First-principles data

With transition-state theory on rev-vdW-DF2//r2SCAN+rVV10, we obtain for bis(ethylcyclopentadienyl)ruthenium adsorbed on a full inhibitor layer of phenol (bound by phenol + OH* → C6H5O* + H2O; 4.1 per nm²) on amorphous SiO2 with 4.1 OH/nm² (simulation cell cross-section 1.45 nm²) (remark: not checked against measurements; one patch of a glass that a learned potential made; the slab has a lower form; with estimated vibrations) a Arrhenius activation energy of molecular desorption (250 °C) of 0.69 eV, a log10 of the rate constant of molecular desorption in s⁻¹ (150 °C) of 10.0, a log10 of the rate constant of molecular desorption in s⁻¹ (250 °C) of 11.6 and a log10 of the rate constant of molecular desorption in s⁻¹ (350 °C) of 12.6. Calculations on H2O adsorbed on a full inhibitor layer of butyltrihydroxysilane (bound by Si(nBu)(OH)3 + OH* → SiC4H11O3* + H2O; 4.2 per nm²) on amorphous HfO2 with 6.7 OH/nm² (simulation cell cross-section 1.19 nm²) with transition-state theory on HSE06-D3(BJ)//r2SCAN+rVV10 (remark: r2SCAN+rVV10 missed its lab check on layers' densities and losses; one patch of a glass that a learned potential made; the reference surface relaxed to a lower form) yield a Arrhenius activation energy of molecular desorption (250 °C) of 0.64 eV, a log10 of the rate constant of molecular desorption in s⁻¹ (150 °C) of 8.7, a log10 of the rate constant of molecular desorption in s⁻¹ (250 °C) of 10.2, a log10 of the rate constant of molecular desorption in s⁻¹ (350 °C) of 11.2 and a log10 of the rate constant of molecular desorption in s⁻¹ (450 °C) of 11.9. With transition-state theory on r2SCAN+rVV10, we obtain for MoCl5 adsorbed on a full inhibitor layer of 1,2-ethanedithiol (bound by ethanedithiol → C2H5S2* + ½ H2; 3.4 per nm²), less one molecule per cell, on clean (100)-oriented TiN surface (simulation cell cross-section 1.78 nm²) (remark: not checked against measurements; the reference layer relaxed to a lower form; with estimated vibrations) a Arrhenius activation energy of molecular desorption (400 °C) of 3.96 eV, a log10 of the prefactor of molecular desorption in s⁻¹ (400 °C) of 19.3, a log10 of the rate constant of molecular desorption in s⁻¹ (250 °C) of -18.9, a log10 of the rate constant of molecular desorption in s⁻¹ (400 °C) of -10.4 and a log10 of the rate constant of molecular desorption in s⁻¹ (550 °C) of -5.0. With transition-state theory on r2SCAN+rVV10, we obtain for HfCl4 adsorbed on a full inhibitor layer of butyl(dimethylamino)dimethylsilane (bound by SiMe2(nBu)(NMe2) → SiC8H20N* + ½ H2; 1.9 per nm²), less one molecule per cell, on clean Ru(0001) (simulation cell cross-section 1.57 nm²) (remark: not checked against measurements; with estimated vibrations) a Arrhenius activation energy of molecular desorption (250 °C) of 3.30 eV, a log10 of the prefactor of molecular desorption in s⁻¹ (250 °C) of 17.6, a log10 of the rate constant of molecular desorption in s⁻¹ (150 °C) of -21.7, a log10 of the rate constant of molecular desorption in s⁻¹ (250 °C) of -14.2 and a log10 of the rate constant of molecular desorption in s⁻¹ (350 °C) of -9.1. With transition-state theory on r2SCAN+rVV10, we obtain for tricarbonyl(trimethylenemethane)ruthenium adsorbed on a full inhibitor layer of pinacolborane (bound by HBpin + H* → BC6H12O2* + H2; 1.7 per nm²), less one molecule per cell, on amorphous Si3N4 with surface densities of 4.3 NH2 and 4.3 NH per nm² (simulation cell cross-section 1.16 nm²) (remark: not checked against measurements; one patch of a glass that a learned potential made; the slab has a lower form; with estimated vibrations) a Arrhenius activation energy of molecular desorption (250 °C) of 0.68 eV, a log10 of the prefactor of molecular desorption in s⁻¹ (250 °C) of 17.6, a log10 of the rate constant of molecular desorption in s⁻¹ (150 °C) of 9.4, a log10 of the rate constant of molecular desorption in s⁻¹ (250 °C) of 11.0 and a log10 of the rate constant of molecular desorption in s⁻¹ (350 °C) of 12.1. With transition-state theory on rev-vdW-DF2//r2SCAN+rVV10, we obtain for MoOCl4 adsorbed on a full inhibitor layer of butanethiol (bound by BuSH → C4H9S* + ½ H2; 6.1 per nm²), less one molecule per cell, on bare W(110) (1.48 nm² cell) (remark: not checked against measurements; the reference layer relaxed to a lower form; with estimated vibrations) a Arrhenius activation energy of molecular desorption (400 °C) of 3.27 eV, a log10 of the rate constant of molecular desorption in s⁻¹ (250 °C) of -13.6, a log10 of the rate constant of molecular desorption in s⁻¹ (400 °C) of -6.5 and a log10 of the rate constant of molecular desorption in s⁻¹ (550 °C) of -2.1. Calculations on bis(ethylcyclopentadienyl)ruthenium adsorbed on a full inhibitor layer of (dimethylamino)trimethylsilane (bound by SiMe3(NMe2) + H* → SiC3H9* + C2H7N; 2.5 per nm²) on amorphous Si2N2O surface terminated with 1.7 NH2, 3.4 OH and 3.4 NH groups per nm² (simulation cell cross-section 1.18 nm²) with transition-state theory on ωB97M-V//r2SCAN+rVV10 (remark: not checked against measurements; one patch of a glass that a learned potential made; the slab has a lower form; with estimated vibrations) yield a Arrhenius activation energy of molecular desorption (250 °C) of 0.67 eV, a log10 of the rate constant of molecular desorption in s⁻¹ (150 °C) of 10.2, a log10 of the rate constant of molecular desorption in s⁻¹ (250 °C) of 11.8 and a log10 of the rate constant of molecular desorption in s⁻¹ (350 °C) of 12.8. Calculations on bis(acetylacetonato)dioxomolybdenum adsorbed on a full inhibitor layer of (dimethylamino)trimethylsilane (bound by SiMe3(NMe2) + H* → SiC3H9* + C2H7N; 2.7 per nm²), less one molecule per cell, on amorphous Al2O3 with 7.2 OH/nm² (simulation cell cross-section 1.11 nm²) with transition-state theory on r2SCAN+rVV10 (remark: not checked against measurements; crowded by its periodic images; one patch of a glass that a learned potential made; the slab has a lower form; with estimated vibrations) yield a Arrhenius activation energy of molecular desorption (250 °C) of 1.52 eV, a log10 of the prefactor of molecular desorption in s⁻¹ (250 °C) of 20.7, a log10 of the rate constant of molecular desorption in s⁻¹ (150 °C) of 2.6, a log10 of the rate constant of molecular desorption in s⁻¹ (250 °C) of 6.1 and a log10 of the rate constant of molecular desorption in s⁻¹ (350 °C) of 8.4. Calculations on bis(1-dimethylamino-2-propoxo)copper adsorbed on bare Cu(111) (1.48 nm² cell) with transition-state theory on optB88-vdW//r2SCAN+rVV10 (remark: not checked against measurements; a lower, reacted state exists) yield a Arrhenius activation energy of molecular desorption (250 °C) of 2.41 eV, a log10 of the rate constant of molecular desorption in s⁻¹ (150 °C) of -10.3, a log10 of the rate constant of molecular desorption in s⁻¹ (250 °C) of -4.7, a log10 of the rate constant of molecular desorption in s⁻¹ (350 °C) of -1.0 and a log10 of the rate constant of molecular desorption in s⁻¹ (450 °C) of 1.6. With transition-state theory on r2SCAN+rVV10, we obtain for tricarbonyl(2,3-dimethylbutadiene)ruthenium adsorbed on (NH2 + H)/Si(100)-(2×1) (1 NH2 and 1 H per dimer, all NH2 on the same side of the row) (simulation cell cross-section 1.18 nm²) (remark: not checked against measurements) a Arrhenius activation energy of molecular desorption (250 °C) of 0.51 eV, a log10 of the prefactor of molecular desorption in s⁻¹ (250 °C) of 17.8, a log10 of the rate constant of molecular desorption in s⁻¹ (150 °C) of 11.7 and a log10 of the rate constant of molecular desorption in s⁻¹ (250 °C) of 12.9. Calculations on H2 adsorbed on amorphous WO3 with 4.1 OH per nm² (a model of tungsten's native oxide), carrying the product of O-H* + Ru(EtCp)(NC4H4) → O-Ru(EtCp)* + pyrrole (simulation cell cross-section 1.46 nm²) with transition-state theory on optB88-vdW//r2SCAN+rVV10 (remark: not checked against measurements; includes a rearrangement of the surface; one patch of a glass that a learned potential made; the reference surface relaxed to a lower form) yield a Arrhenius activation energy of molecular desorption (250 °C) of 0.30 eV, a log10 of the rate constant of molecular desorption in s⁻¹ (150 °C) of 11.8, a log10 of the rate constant of molecular desorption in s⁻¹ (250 °C) of 12.4 and a log10 of the rate constant of molecular desorption in s⁻¹ (350 °C) of 12.9. With transition-state theory on HSE06-D3(BJ)//r2SCAN+rVV10, we obtain for tetrakis(dimethylamido)hafnium adsorbed on rutile SnO2(110), hydroxylated (terminal OH: 4.7 nm⁻², bridging OH: 4.7 nm⁻²) (simulation cell cross-section 1.29 nm²) (remark: not checked against measurements; a lower, reacted state exists; an electron probably moves on adsorption; its electronic state is in doubt; sensitive to the slab's thickness) a Arrhenius activation energy of molecular desorption (250 °C) of 0.81 eV, a log10 of the rate constant of molecular desorption in s⁻¹ (150 °C) of 11.1 and a log10 of the rate constant of molecular desorption in s⁻¹ (250 °C) of 13.0. Calculations on MoCl5 adsorbed on a full inhibitor layer of aniline (bound by aniline → C6H6N* + ½ H2; 3.9 per nm²), less one molecule per cell, on Mo(110), with half a layer of O in threefold hollows (2×1) (1.82 nm² cell) with transition-state theory on rev-vdW-DF2//r2SCAN+rVV10 (remark: not checked against measurements; the adsorbed precursor is ionized, so this holds only at about one per cell; with estimated vibrations) yield a Arrhenius activation energy of molecular desorption (400 °C) of 0.89 eV, a log10 of the rate constant of molecular desorption in s⁻¹ (250 °C) of 8.2, a log10 of the rate constant of molecular desorption in s⁻¹ (400 °C) of 10.2 and a log10 of the rate constant of molecular desorption in s⁻¹ (550 °C) of 11.4. With transition-state theory on optB88-vdW//r2SCAN+rVV10, we obtain for MoO2Cl2 adsorbed on a full inhibitor layer of acetic acid (bound by AcOH → C2H3O2* + ½ H2; 5.2 per nm²) on bare cubic TaN(100), distorted (simulation cell cross-section 1.54 nm²) (remark: not checked against measurements; the adsorbed precursor is ionized, so this holds only at about one per cell; the ideal slab's distortion is peculiar to this cell; with estimated vibrations) a Arrhenius activation energy of molecular desorption (400 °C) of 0.89 eV, a log10 of the rate constant of molecular desorption in s⁻¹ (250 °C) of 7.8, a log10 of the rate constant of molecular desorption in s⁻¹ (400 °C) of 9.8 and a log10 of the rate constant of molecular desorption in s⁻¹ (550 °C) of 11.0.